Computed values

PBEsol predicts that Ba<sub>2</sub>Zn<sub>4</sub>AlGaSn<sub>2</sub> (No. 38) (remark: doubtful) has a mean density of states in a window of roughly ±0.2 eV centred on E<sub>F</sub> of 0.378 states/eV per atom.

WC gives SnP3 (Pmm2) a mean density of states in a window of roughly ±0.2 eV centred on E<sub>F</sub> of 0.375 states/eV per atom.

WC gives Ba2AuO4 (I4/mmm) a mean density of states in a window of roughly ±0.2 eV centred on E<sub>F</sub> of 0.145 states/eV per atom.

HSE03 gives La<sub>2</sub>Ag<sub>2</sub>SiGa (No. 156) a mean density of states in a window of roughly ±0.2 eV centred on E<sub>F</sub> of 0.617 states/eV per atom.

r²SCAN predicts that CdB (No. 166) has a mean density of states in a window of roughly ±0.2 eV centred on E<sub>F</sub> of 0.272 states/eV per atom, an avg. Fermi velocity v<sub>F</sub> of 9.275 10⁵ m/s, an isotropically averaged Drude plasma energy of 8.123 eV, a basal-plane Drude plasma energy ħω_p of 8.270 eV, an ω<sub>p</sub> ∥ c of 7.819 eV and an orientation-averaged ρλ product of 9.200 10⁻¹⁶ Ω m².

PBEsol gives Mg2InN (P63/mmc) a mean density of states in a window of roughly ±0.2 eV centred on E<sub>F</sub> of 0.280 states/eV per atom, a VRH shear modulus G of 24.21 GPa, a polycrystalline Young's modulus (Hill) of 64.48 GPa, an elastic constant C<sub>11</sub> of 168.4 GPa, an elastic constant C<sub>12</sub> of 46.94 GPa and an elastic constant C<sub>13</sub> of 16.94 GPa.

vdW-DF3-opt2 predicts that CdBi<sub>4</sub>Sb<sub>4</sub>Se (No. 160) has a mean density of states in a window of roughly ±0.2 eV centred on E<sub>F</sub> of 0.128 states/eV per atom.

r²SCAN gives Zr<sub>2</sub>FeIn (No. 123) (remark: doubtful: it relaxed to a cell whose proportions differ from the given one's by over 8%) a mean density of states in a window of roughly ±0.2 eV centred on E<sub>F</sub> of 0.480 states/eV per atom, an avg. Fermi velocity v<sub>F</sub> of 3.345 10⁵ m/s, a DOS spin polarization near E<sub>F</sub> of 25.31 % and a largest single-site spin moment (m<sub>max</sub>) of 2.053 μB.